Relaxed structures from a DFT study of Ar at the Σ13 (431)[-111] symmetric tilt grain boundary in bcc Mo

They can include metastable forms and reference structures, such as a clean host or a free molecule. Learned potentials proposed many of the starting structures, and made any amorphous part.

A periodic cell (ArMo160), relaxed in r2SCAN with the first 24 atoms held:
161
Lattice="10.9146 0 0 -4.5478 9.2756 0 0 0 25.2111" pbc="T T T"
Mo 1.447 1.663 0.618
Mo 4.175 1.663 0.618
Mo 6.904 1.663 0.618
Mo 9.633 1.663 0.618
Mo -2.049 4.208 0.898
Mo 0.68 4.208 0.898
Mo 3.409 4.208 0.898
Mo 6.138 4.208 0.898
Mo -2.865 6.838 1.715
Mo -0.137 6.838 1.715
Mo 2.592 6.838 1.715
Mo 5.321 6.838 1.715
Mo -0.591 2.2 23.496
Mo 2.138 2.2 23.496
Mo 4.866 2.2 23.496
Mo 7.595 2.2 23.496
Mo -4.323 8.845 24.313
Mo -1.594 8.845 24.313
Mo 1.135 8.845 24.313
Mo 3.864 8.845 24.313
Mo -0.827 6.301 24.593
Mo 1.902 6.301 24.593
Mo 4.63 6.301 24.593
Mo 7.359 6.301 24.593
Mo -3.888 9.238 2.317
Mo -1.16 9.238 2.316
Mo 1.569 9.238 2.312
Mo 4.299 9.239 2.315
Mo -0.258 2.508 2.929
Mo 2.469 2.508 2.928
Mo 5.198 2.51 2.927
Mo 7.927 2.51 2.926
Mo -1.119 4.965 3.439
Mo 1.611 4.969 3.443
Mo 4.343 4.967 3.44
Mo 7.068 4.967 3.438
Mo -2.046 7.466 4.144
Mo 0.677 7.468 4.141
Mo 3.417 7.47 4.135
Mo 6.146 7.469 4.133
Mo 7.048 0.698 4.75
Mo 1.59 0.696 4.763
Mo 4.318 0.697 4.756
Mo 9.778 0.701 4.755
Mo 0.673 3.194 5.347
Mo 3.405 3.192 5.343
Mo 8.857 3.207 5.347
Mo 6.136 3.193 5.351
Mo 2.53 5.684 5.931
Mo 5.257 5.679 5.943
Mo 7.975 5.693 5.938
Mo -0.198 5.692 5.95
Mo -3.876 8.206 6.621
Mo -1.148 8.205 6.622
Mo 1.599 8.2 6.582
Mo 4.347 8.192 6.57
Mo -0.208 1.397 7.226
Mo 2.522 1.416 7.211
Mo 5.25 1.414 7.207
Mo 7.994 1.407 7.202
Mo -1.148 3.875 7.753
Mo 1.632 3.881 7.762
Mo 4.359 3.888 7.777
Mo 7.061 3.883 7.821
Mo -2.065 6.412 8.393
Mo 0.694 6.414 8.374
Mo 3.437 6.407 8.379
Mo 6.14 6.429 8.405
Mo 2.632 8.917 8.907
Mo -0.321 8.921 9.033
Mo -2.991 8.93 9.161
Mo 5.227 8.939 9.174
Mo 0.758 2.097 9.676
Mo 3.494 2.08 9.69
Mo 6.229 2.115 9.669
Mo 8.938 2.081 9.734
Mo -0.212 4.588 10.007
Mo 2.652 4.597 10.132
Mo 5.308 4.666 10.233
Mo 7.997 4.692 10.206
Mo 4.149 6.989 10.842
Ar 1.278 8.418 10.824
Mo -1.434 7.001 10.886
Mo 6.845 7.11 10.886
Mo 1.077 6.011 11.59
Mo 2.599 0.483 11.789
Mo -0.008 0.623 11.946
Mo 1.777 3.128 12.008
Mo 4.487 3.052 12.019
Mo 7.266 3.112 11.997
Mo -0.898 3.23 12.007
Mo 8.302 0.691 12.256
Mo 5.471 0.745 12.631
Mo -3.376 7.586 13.226
Mo 4.81 7.594 13.188
Mo -0.692 7.535 13.252
Mo 2.093 7.575 13.316
Mo 5.606 5.054 13.588
Mo 8.322 5.052 13.617
Mo 2.929 5.016 13.663
Mo 0.133 5.003 13.795
Mo 1.04 2.439 14.342
Mo 9.22 2.446 14.306
Mo 3.727 2.474 14.373
Mo 6.493 2.493 14.353
Mo 1.989 0.035 14.939
Mo 10.175 0.034 14.91
Mo 4.708 0.037 15.008
Mo 7.47 0.034 14.972
Mo -1.635 6.776 15.61
Mo 1.105 6.779 15.616
Mo 3.844 6.777 15.589
Mo 6.55 6.776 15.579
Mo 4.722 4.301 16.133
Mo 7.446 4.301 16.119
Mo -0.751 4.279 16.166
Mo 1.995 4.293 16.163
Mo 0.173 1.787 16.79
Mo 2.901 1.792 16.809
Mo 5.637 1.8 16.808
Mo 8.365 1.792 16.791
Mo -3.466 8.573 17.398
Mo -0.736 8.565 17.424
Mo 2.002 8.572 17.424
Mo 4.733 8.573 17.406
Mo -2.544 6.066 18.022
Mo 0.192 6.062 18.039
Mo 2.93 6.068 18.022
Mo 5.655 6.068 18.016
Mo -1.64 3.573 18.614
Mo 1.094 3.571 18.625
Mo 3.821 3.573 18.621
Mo 6.548 3.575 18.616
Mo 2.019 1.068 19.271
Mo 4.752 1.068 19.277
Mo 7.484 1.067 19.272
Mo 10.21 1.064 19.266
Mo -1.644 7.861 19.858
Mo 1.093 7.858 19.868
Mo 3.822 7.858 19.863
Mo 6.546 7.857 19.859
Mo -0.716 5.354 20.465
Mo 2.017 5.353 20.467
Mo 4.743 5.352 20.464
Mo 7.47 5.351 20.464
Mo 0.206 2.846 21.073
Mo 2.936 2.845 21.074
Mo 5.664 2.845 21.074
Mo 8.393 2.844 21.074
Mo 1.136 0.338 21.77
Mo 3.865 0.337 21.773
Mo 6.595 0.338 21.772
Mo 9.324 0.339 21.772
Mo -2.555 7.155 22.284
Mo 0.175 7.156 22.283
Mo 2.907 7.157 22.285
Mo 5.635 7.157 22.282
Mo -1.628 4.605 22.9
Mo 1.101 4.605 22.898
Mo 3.83 4.607 22.899
Mo 6.557 4.607 22.898

A slab (ArMo160), relaxed in r2SCAN with the first 24 atoms held:
161
Lattice="10.9146 0 0 -4.5478 9.2756 0 0 0 36.94" pbc="T T F"
Mo -0.585 2.224 16.757
Mo 2.144 2.224 16.757
Mo 4.873 2.224 16.757
Mo 7.601 2.224 16.757
Mo -4.319 8.871 17.565
Mo -1.59 8.871 17.565
Mo 1.139 8.871 17.565
Mo 3.868 8.871 17.565
Mo -0.819 6.332 17.856
Mo 1.911 6.332 17.856
Mo 4.639 6.332 17.856
Mo 7.368 6.332 17.856
Mo 1.452 1.682 19.084
Mo 4.18 1.682 19.084
Mo 6.909 1.682 19.084
Mo 9.638 1.682 19.084
Mo -2.052 4.222 19.363
Mo 0.677 4.222 19.363
Mo 3.405 4.222 19.363
Mo 6.134 4.222 19.363
Mo -2.862 6.845 20.187
Mo -0.134 6.845 20.187
Mo 2.595 6.845 20.187
Mo 5.324 6.845 20.187
Mo -3.422 7.448 6.495
Mo -0.693 7.448 6.495
Mo 2.036 7.448 6.495
Mo 4.764 7.448 6.495
Mo 0.18 5.029 7.017
Mo 2.908 5.029 7.017
Mo 5.637 5.029 7.017
Mo 8.366 5.029 7.017
Mo 1.141 2.527 7.618
Mo 3.87 2.527 7.618
Mo 6.599 2.527 7.618
Mo 9.327 2.527 7.618
Mo 2.033 0.052 8.11
Mo 4.762 0.052 8.11
Mo 7.491 0.052 8.11
Mo 10.219 0.052 8.11
Mo -1.567 6.813 8.769
Mo 1.161 6.813 8.769
Mo 3.89 6.813 8.769
Mo 6.619 6.813 8.769
Mo -0.68 4.311 9.372
Mo 2.049 4.311 9.372
Mo 4.777 4.311 9.372
Mo 7.506 4.311 9.372
Mo 0.263 1.812 9.998
Mo 2.992 1.812 9.998
Mo 5.721 1.812 9.998
Mo 8.449 1.812 9.998
Mo -3.395 8.609 10.602
Mo -0.666 8.609 10.602
Mo 2.062 8.609 10.602
Mo 4.791 8.609 10.602
Mo -2.492 6.097 11.256
Mo 0.236 6.097 11.256
Mo 2.965 6.097 11.256
Mo 5.694 6.097 11.256
Mo -1.598 3.587 11.849
Mo 1.131 3.587 11.849
Mo 3.86 3.587 11.849
Mo 6.588 3.587 11.849
Mo 2.063 1.083 12.498
Mo 4.792 1.083 12.498
Mo 7.52 1.083 12.498
Mo 10.249 1.083 12.498
Mo -1.614 7.886 13.09
Mo 1.115 7.886 13.09
Mo 3.844 7.886 13.09
Mo 6.572 7.886 13.09
Mo -0.674 5.379 13.701
Mo 2.054 5.379 13.701
Mo 4.783 5.379 13.701
Mo 7.511 5.379 13.701
Mo 0.237 2.874 14.312
Mo 2.965 2.874 14.312
Mo 5.694 2.874 14.312
Mo 8.423 2.874 14.312
Mo 1.164 0.369 15.008
Mo 3.893 0.369 15.008
Mo 6.621 0.369 15.008
Mo 9.35 0.369 15.008
Mo -2.529 7.183 15.521
Mo 0.199 7.182 15.521
Mo 2.928 7.183 15.521
Mo 5.657 7.182 15.521
Mo -1.609 4.632 16.149
Mo 1.12 4.632 16.149
Mo 3.848 4.632 16.148
Mo 6.577 4.632 16.149
Mo -3.889 9.255 20.792
Mo -1.16 9.255 20.793
Mo 1.568 9.255 20.792
Mo 4.297 9.256 20.793
Mo -0.262 2.532 21.416
Mo 2.467 2.532 21.416
Mo 5.195 2.532 21.416
Mo 7.924 2.532 21.416
Mo -1.115 4.992 21.931
Mo 1.614 4.992 21.931
Mo 4.342 4.992 21.931
Mo 7.071 4.992 21.93
Mo -2.043 7.497 22.63
Mo 0.686 7.497 22.63
Mo 3.414 7.497 22.63
Mo 6.143 7.497 22.629
Mo 1.593 0.728 23.239
Mo 4.321 0.728 23.238
Mo 7.05 0.728 23.239
Mo 9.779 0.727 23.237
Mo 0.654 3.234 23.849
Mo 3.383 3.234 23.849
Mo 6.111 3.234 23.848
Mo 8.841 3.233 23.848
Mo -0.216 5.706 24.441
Mo 2.512 5.706 24.441
Mo 5.241 5.706 24.441
Mo 7.97 5.706 24.441
Mo -3.877 8.211 25.09
Mo -1.149 8.211 25.091
Mo 1.579 8.21 25.09
Mo 4.309 8.211 25.09
Mo -0.224 1.446 25.685
Mo 2.505 1.445 25.683
Mo 5.233 1.445 25.683
Mo 7.961 1.444 25.681
Mo -1.127 3.957 26.337
Mo 1.602 3.956 26.338
Mo 4.33 3.957 26.337
Mo 7.059 3.957 26.336
Mo -2.017 6.436 26.94
Mo 0.713 6.434 26.941
Mo 3.441 6.435 26.941
Mo 6.17 6.436 26.94
Mo -2.96 8.936 27.567
Mo -0.231 8.934 27.567
Mo 2.498 8.934 27.567
Mo 5.227 8.935 27.567
Mo 0.703 2.161 28.17
Mo 3.429 2.161 28.171
Mo 6.159 2.16 28.168
Mo 8.886 2.161 28.168
Mo -0.247 4.676 28.827
Mo 2.482 4.673 28.834
Mo 5.214 4.675 28.829
Mo 7.939 4.678 28.829
Mo 1.59 7.149 29.321
Mo 4.318 7.149 29.322
Mo -1.138 7.15 29.321
Mo 7.047 7.151 29.32
Mo 2.446 0.382 29.925
Mo 5.179 0.374 29.923
Mo 7.903 0.372 29.921
Mo 10.634 0.375 29.921
Mo -1.169 2.793 30.434
Mo 4.316 2.794 30.444
Mo 7.03 2.795 30.448
Mo 1.592 2.798 30.456
Ar 1.372 3.819 33.577

A slab (ArMo160), relaxed in r2SCAN with the first 24 atoms held:
161
Lattice="10.9146 0 0 -4.5478 9.2756 0 0 0 36.94" pbc="T T F"
Mo -0.585 2.224 16.757
Mo 2.144 2.224 16.757
Mo 4.873 2.224 16.757
Mo 7.601 2.224 16.757
Mo -4.319 8.871 17.565
Mo -1.59 8.871 17.565
Mo 1.139 8.871 17.565
Mo 3.868 8.871 17.565
Mo -0.819 6.332 17.856
Mo 1.911 6.332 17.856
Mo 4.639 6.332 17.856
Mo 7.368 6.332 17.856
Mo 1.452 1.682 19.084
Mo 4.18 1.682 19.084
Mo 6.909 1.682 19.084
Mo 9.638 1.682 19.084
Mo -2.052 4.222 19.363
Mo 0.677 4.222 19.363
Mo 3.405 4.222 19.363
Mo 6.134 4.222 19.363
Mo -2.862 6.845 20.187
Mo -0.134 6.845 20.187
Mo 2.595 6.845 20.187
Mo 5.324 6.845 20.187
Mo -3.422 7.448 6.495
Mo -0.693 7.448 6.495
Mo 2.036 7.448 6.495
Mo 4.764 7.448 6.495
Mo 0.18 5.029 7.017
Mo 2.908 5.029 7.017
Mo 5.637 5.029 7.017
Mo 8.366 5.029 7.017
Mo 1.141 2.527 7.618
Mo 3.87 2.527 7.618
Mo 6.599 2.527 7.618
Mo 9.327 2.527 7.618
Mo 2.033 0.052 8.11
Mo 4.762 0.052 8.11
Mo 7.491 0.052 8.11
Mo 10.219 0.052 8.11
Mo -1.567 6.813 8.769
Mo 1.161 6.813 8.769
Mo 3.89 6.813 8.769
Mo 6.619 6.813 8.769
Mo -0.68 4.311 9.372
Mo 2.049 4.311 9.372
Mo 4.777 4.311 9.372
Mo 7.506 4.311 9.372
Mo 0.263 1.812 9.998
Mo 2.992 1.812 9.998
Mo 5.721 1.812 9.998
Mo 8.449 1.812 9.998
Mo -3.395 8.609 10.602
Mo -0.666 8.609 10.602
Mo 2.062 8.609 10.602
Mo 4.791 8.609 10.602
Mo -2.492 6.097 11.256
Mo 0.236 6.097 11.256
Mo 2.965 6.097 11.256
Mo 5.694 6.097 11.256
Mo -1.598 3.587 11.849
Mo 1.131 3.587 11.849
Mo 3.86 3.587 11.849
Mo 6.588 3.587 11.849
Mo 2.063 1.083 12.498
Mo 4.792 1.083 12.498
Mo 7.52 1.083 12.498
Mo 10.249 1.083 12.498
Mo -1.614 7.886 13.09
Mo 1.115 7.886 13.09
Mo 3.844 7.886 13.09
Mo 6.572 7.886 13.09
Mo -0.674 5.379 13.701
Mo 2.054 5.379 13.701
Mo 4.783 5.379 13.7
Mo 7.511 5.379 13.701
Mo 0.237 2.874 14.312
Mo 2.965 2.874 14.312
Mo 5.694 2.874 14.312
Mo 8.423 2.874 14.312
Mo 1.164 0.369 15.008
Mo 3.893 0.369 15.008
Mo 6.621 0.369 15.008
Mo 9.35 0.369 15.008
Mo -2.529 7.183 15.521
Mo 0.199 7.182 15.521
Mo 2.928 7.183 15.521
Mo 5.657 7.182 15.521
Mo -1.609 4.632 16.149
Mo 1.12 4.632 16.149
Mo 3.848 4.632 16.149
Mo 6.577 4.632 16.149
Mo -3.889 9.256 20.793
Mo -1.16 9.255 20.792
Mo 1.568 9.255 20.793
Mo 4.297 9.255 20.792
Mo -0.262 2.532 21.416
Mo 2.467 2.532 21.416
Mo 5.196 2.532 21.416
Mo 7.924 2.532 21.416
Mo -1.115 4.992 21.93
Mo 1.614 4.992 21.931
Mo 4.343 4.992 21.931
Mo 7.071 4.992 21.931
Mo -2.043 7.497 22.63
Mo 0.686 7.497 22.63
Mo 3.415 7.497 22.63
Mo 6.143 7.497 22.63
Mo 1.593 0.728 23.238
Mo 4.322 0.728 23.238
Mo 7.05 0.728 23.238
Mo 9.779 0.728 23.239
Mo 0.655 3.234 23.848
Mo 3.383 3.234 23.849
Mo 6.112 3.234 23.849
Mo 8.84 3.234 23.848
Mo -0.216 5.707 24.441
Mo 2.513 5.706 24.441
Mo 5.241 5.706 24.441
Mo 7.97 5.706 24.441
Mo -3.877 8.211 25.09
Mo -1.148 8.212 25.09
Mo 1.58 8.211 25.091
Mo 4.308 8.21 25.09
Mo -0.224 1.445 25.681
Mo 2.505 1.446 25.685
Mo 5.234 1.445 25.683
Mo 7.962 1.445 25.683
Mo -1.126 3.957 26.336
Mo 1.602 3.957 26.337
Mo 4.331 3.957 26.338
Mo 7.059 3.957 26.337
Mo -2.016 6.436 26.94
Mo 0.712 6.436 26.94
Mo 3.442 6.434 26.941
Mo 6.17 6.435 26.941
Mo -2.959 8.936 27.567
Mo -0.231 8.937 27.567
Mo 2.498 8.934 27.567
Mo 5.227 8.934 27.567
Mo 0.7 2.161 28.168
Mo 3.432 2.162 28.17
Mo 6.158 2.161 28.171
Mo 8.888 2.161 28.169
Mo -0.246 4.678 28.829
Mo 2.482 4.676 28.827
Mo 5.211 4.673 28.834
Mo 7.943 4.676 28.829
Mo 4.319 7.149 29.321
Mo 7.047 7.149 29.322
Mo -1.138 7.152 29.32
Mo 1.592 7.151 29.321
Mo 2.449 0.376 29.921
Mo 5.175 0.383 29.925
Mo 7.908 0.374 29.923
Mo 10.632 0.373 29.921
Mo -1.156 2.796 30.448
Mo 1.56 2.794 30.434
Mo 7.045 2.794 30.444
Mo 4.321 2.799 30.456
Ar 4.123 3.881 33.559

A slab (ArMo160), relaxed in r2SCAN with the first 24 atoms held:
161
Lattice="10.9146 0 0 -4.5478 9.2756 0 0 0 36.94" pbc="T T F"
Mo -0.585 2.224 16.757
Mo 2.144 2.224 16.757
Mo 4.873 2.224 16.757
Mo 7.601 2.224 16.757
Mo -4.319 8.871 17.565
Mo -1.59 8.871 17.565
Mo 1.139 8.871 17.565
Mo 3.868 8.871 17.565
Mo -0.819 6.332 17.856
Mo 1.911 6.332 17.856
Mo 4.639 6.332 17.856
Mo 7.368 6.332 17.856
Mo 1.452 1.682 19.084
Mo 4.18 1.682 19.084
Mo 6.909 1.682 19.084
Mo 9.638 1.682 19.084
Mo -2.052 4.222 19.363
Mo 0.677 4.222 19.363
Mo 3.405 4.222 19.363
Mo 6.134 4.222 19.363
Mo -2.862 6.845 20.187
Mo -0.134 6.845 20.187
Mo 2.595 6.845 20.187
Mo 5.324 6.845 20.187
Mo -3.422 7.448 6.495
Mo -0.693 7.448 6.495
Mo 2.036 7.448 6.495
Mo 4.764 7.448 6.495
Mo 0.18 5.029 7.017
Mo 2.908 5.029 7.017
Mo 5.637 5.029 7.017
Mo 8.366 5.029 7.017
Mo 1.141 2.527 7.618
Mo 3.87 2.527 7.618
Mo 6.599 2.527 7.618
Mo 9.327 2.527 7.618
Mo 2.033 0.052 8.11
Mo 4.762 0.052 8.11
Mo 7.491 0.052 8.11
Mo 10.219 0.052 8.11
Mo -1.567 6.813 8.769
Mo 1.161 6.813 8.769
Mo 3.89 6.813 8.769
Mo 6.619 6.813 8.769
Mo -0.68 4.311 9.372
Mo 2.049 4.311 9.372
Mo 4.777 4.311 9.372
Mo 7.506 4.311 9.372
Mo 0.263 1.812 9.998
Mo 2.992 1.812 9.998
Mo 5.721 1.812 9.998
Mo 8.449 1.812 9.998
Mo -3.395 8.609 10.602
Mo -0.666 8.609 10.602
Mo 2.062 8.609 10.602
Mo 4.791 8.609 10.602
Mo -2.492 6.097 11.256
Mo 0.236 6.097 11.256
Mo 2.965 6.097 11.256
Mo 5.694 6.097 11.256
Mo -1.598 3.587 11.849
Mo 1.131 3.587 11.849
Mo 3.86 3.587 11.849
Mo 6.588 3.587 11.849
Mo 2.063 1.083 12.498
Mo 4.792 1.083 12.498
Mo 7.52 1.083 12.498
Mo 10.249 1.083 12.498
Mo -1.614 7.886 13.09
Mo 1.115 7.886 13.09
Mo 3.844 7.886 13.09
Mo 6.572 7.886 13.09
Mo -0.674 5.379 13.701
Mo 2.054 5.379 13.701
Mo 4.783 5.379 13.7
Mo 7.511 5.379 13.701
Mo 0.237 2.874 14.312
Mo 2.965 2.874 14.312
Mo 5.694 2.874 14.312
Mo 8.423 2.874 14.312
Mo 1.164 0.369 15.008
Mo 3.893 0.369 15.008
Mo 6.621 0.369 15.008
Mo 9.35 0.369 15.008
Mo -2.529 7.183 15.521
Mo 0.199 7.182 15.521
Mo 2.928 7.183 15.521
Mo 5.657 7.182 15.521
Mo -1.609 4.632 16.149
Mo 1.12 4.632 16.149
Mo 3.848 4.632 16.149
Mo 6.577 4.632 16.149
Mo -3.889 9.256 20.793
Mo -1.16 9.255 20.792
Mo 1.568 9.255 20.793
Mo 4.297 9.255 20.792
Mo -0.262 2.532 21.416
Mo 2.467 2.532 21.416
Mo 5.195 2.532 21.416
Mo 7.924 2.532 21.416
Mo -1.115 4.992 21.93
Mo 1.614 4.992 21.931
Mo 4.343 4.992 21.931
Mo 7.071 4.992 21.931
Mo -2.043 7.497 22.63
Mo 0.686 7.497 22.63
Mo 3.415 7.497 22.63
Mo 6.143 7.497 22.63
Mo 1.593 0.727 23.238
Mo 4.321 0.728 23.238
Mo 7.05 0.728 23.238
Mo 9.779 0.728 23.239
Mo 0.655 3.234 23.848
Mo 3.383 3.234 23.849
Mo 6.112 3.234 23.849
Mo 8.84 3.234 23.848
Mo -0.216 5.706 24.441
Mo 2.513 5.706 24.441
Mo 5.241 5.706 24.441
Mo 7.97 5.706 24.441
Mo -3.877 8.211 25.09
Mo -1.149 8.211 25.09
Mo 1.58 8.211 25.091
Mo 4.308 8.21 25.09
Mo -0.225 1.445 25.681
Mo 2.505 1.446 25.685
Mo 5.233 1.445 25.683
Mo 7.962 1.445 25.683
Mo -1.127 3.957 26.336
Mo 1.602 3.957 26.337
Mo 4.331 3.957 26.338
Mo 7.059 3.957 26.337
Mo -2.016 6.436 26.94
Mo 0.712 6.436 26.94
Mo 3.441 6.434 26.941
Mo 6.17 6.435 26.941
Mo -2.959 8.935 27.567
Mo -0.231 8.936 27.567
Mo 2.497 8.934 27.567
Mo 5.227 8.934 27.567
Mo 0.7 2.161 28.168
Mo 3.431 2.162 28.17
Mo 6.158 2.161 28.171
Mo 8.888 2.161 28.169
Mo -0.246 4.678 28.829
Mo 2.482 4.676 28.827
Mo 5.211 4.673 28.834
Mo 7.943 4.675 28.829
Mo 4.319 7.149 29.321
Mo 7.047 7.149 29.322
Mo -1.138 7.152 29.32
Mo 1.591 7.15 29.321
Mo 2.449 0.376 29.921
Mo 5.174 0.383 29.925
Mo 7.908 0.374 29.923
Mo 10.632 0.373 29.921
Mo -1.156 2.796 30.448
Mo 1.56 2.793 30.434
Mo 7.044 2.794 30.444
Mo 4.321 2.799 30.456
Ar 4.113 3.96 33.539

A slab (ArMo159), relaxed in r2SCAN with the first 24 atoms held:
160
Lattice="10.9146 0 0 -4.5478 9.2756 0 0 0 36.94" pbc="T T F"
Mo -0.585 2.224 16.757
Mo 2.144 2.224 16.757
Mo 4.873 2.224 16.757
Mo 7.601 2.224 16.757
Mo -4.319 8.871 17.565
Mo -1.59 8.871 17.565
Mo 1.139 8.871 17.565
Mo 3.868 8.871 17.565
Mo -0.819 6.332 17.856
Mo 1.911 6.332 17.856
Mo 4.639 6.332 17.856
Mo 7.368 6.332 17.856
Mo 1.452 1.682 19.084
Mo 4.18 1.682 19.084
Mo 6.909 1.682 19.084
Mo 9.638 1.682 19.084
Mo -2.052 4.222 19.363
Mo 0.677 4.222 19.363
Mo 3.405 4.222 19.363
Mo 6.134 4.222 19.363
Mo -2.862 6.845 20.187
Mo -0.134 6.845 20.187
Mo 2.595 6.845 20.187
Mo 5.324 6.845 20.187
Mo -3.422 7.448 6.495
Mo -0.693 7.448 6.495
Mo 2.035 7.448 6.495
Mo 4.764 7.448 6.495
Mo 0.179 5.029 7.018
Mo 2.908 5.029 7.018
Mo 5.637 5.029 7.018
Mo 8.366 5.029 7.018
Mo 1.141 2.527 7.618
Mo 3.87 2.527 7.618
Mo 6.598 2.527 7.618
Mo 9.327 2.527 7.618
Mo 2.033 0.052 8.11
Mo 4.762 0.052 8.11
Mo 7.49 0.052 8.11
Mo 10.219 0.052 8.11
Mo -1.567 6.813 8.769
Mo 1.161 6.813 8.77
Mo 3.89 6.813 8.77
Mo 6.619 6.813 8.77
Mo -0.68 4.311 9.372
Mo 2.048 4.311 9.372
Mo 4.777 4.311 9.372
Mo 7.506 4.311 9.372
Mo 0.263 1.812 9.999
Mo 2.992 1.812 9.998
Mo 5.72 1.812 9.998
Mo 8.449 1.812 9.998
Mo -3.395 8.609 10.602
Mo -0.667 8.609 10.602
Mo 2.062 8.609 10.602
Mo 4.791 8.609 10.602
Mo -2.492 6.097 11.256
Mo 0.236 6.097 11.257
Mo 2.965 6.097 11.257
Mo 5.693 6.097 11.257
Mo -1.598 3.587 11.849
Mo 1.131 3.587 11.85
Mo 3.86 3.587 11.849
Mo 6.588 3.587 11.849
Mo 2.063 1.083 12.499
Mo 4.792 1.083 12.498
Mo 7.52 1.083 12.499
Mo 10.249 1.083 12.498
Mo -1.614 7.886 13.09
Mo 1.115 7.886 13.09
Mo 3.844 7.886 13.09
Mo 6.572 7.886 13.09
Mo -0.674 5.379 13.701
Mo 2.054 5.379 13.701
Mo 4.783 5.379 13.701
Mo 7.512 5.379 13.701
Mo 0.236 2.874 14.312
Mo 2.965 2.873 14.312
Mo 5.694 2.874 14.312
Mo 8.423 2.873 14.312
Mo 1.163 0.369 15.008
Mo 3.893 0.369 15.008
Mo 6.621 0.369 15.008
Mo 9.349 0.368 15.008
Mo -2.53 7.183 15.521
Mo 0.2 7.182 15.521
Mo 2.928 7.182 15.521
Mo 5.657 7.182 15.522
Mo -1.61 4.633 16.149
Mo 1.12 4.632 16.15
Mo 6.577 4.63 16.149
Mo 3.849 4.633 16.15
Mo -3.889 9.256 20.79
Mo -1.162 9.253 20.793
Mo 1.568 9.255 20.789
Mo 4.297 9.255 20.792
Mo -0.263 2.532 21.416
Mo 2.465 2.531 21.417
Mo 5.194 2.533 21.417
Mo 7.924 2.531 21.418
Mo -1.115 4.991 21.93
Mo 1.615 4.99 21.932
Mo 4.342 4.991 21.932
Mo 7.074 4.991 21.926
Mo -2.052 7.5 22.636
Mo 0.688 7.497 22.63
Mo 3.411 7.498 22.627
Mo 6.141 7.493 22.624
Mo 1.593 0.728 23.241
Mo 4.32 0.729 23.235
Mo 7.05 0.728 23.236
Mo 9.784 0.723 23.241
Mo 0.657 3.232 23.847
Mo 8.84 3.232 23.846
Mo 3.381 3.231 23.854
Mo 6.106 3.237 23.851
Mo -0.217 5.705 24.436
Mo 2.516 5.701 24.444
Mo 5.243 5.712 24.428
Mo 7.967 5.708 24.441
Mo -3.87 8.219 25.119
Mo -1.144 8.211 25.086
Mo 1.576 8.214 25.091
Mo 4.31 8.208 25.089
Mo -0.226 1.444 25.678
Mo 2.506 1.441 25.689
Mo 5.233 1.444 25.68
Mo 7.963 1.447 25.674
Mo -1.126 3.958 26.33
Mo 1.595 3.964 26.337
Mo 7.055 3.956 26.33
Mo 4.325 3.95 26.351
Mo -2.008 6.437 26.939
Mo 0.713 6.445 26.926
Mo 3.448 6.435 26.935
Mo 6.166 6.439 26.949
Mo 2.499 8.933 27.549
Mo -2.946 8.928 27.576
Mo -0.251 8.945 27.574
Mo 5.218 8.948 27.581
Mo 0.728 2.138 28.158
Mo 3.433 2.147 28.183
Mo 6.163 2.141 28.164
Mo 8.888 2.174 28.157
Mo 5.183 4.642 28.844
Mo -0.257 4.696 28.823
Mo 2.434 4.678 28.842
Mo 7.926 4.665 28.816
Mo -1.156 7.118 29.275
Mo 7.018 7.125 29.271
Mo 1.572 7.181 29.316
Mo 4.286 7.152 29.308
Mo 5.249 0.379 29.88
Mo 7.912 0.393 29.93
Mo 10.613 0.392 29.879
Mo -1.159 2.81 30.428
Mo 1.559 2.845 30.353
Mo 4.327 2.82 30.403
Mo 7.08 2.792 30.45
Ar -1.939 9.219 33.301
